Ir–ring bond cleavage in adsorbed Ir(cyclo[C(CHCH₃)CHCHCHCH]) on Ir(211), giving Ir* and cyclo[C(CHCH₃)CHCHCHCH]* by rev-vdW-DF2 (remark: the saddle has no imaginary mode on a rigid slab) -> d(Ir–C) at the transition state for the bond being cleaved 2.73 Å, total net Bader charge of the adsorbed species in the TS geometry -0.25 e, ZPVE correction to the forward barrier height -0.03 eV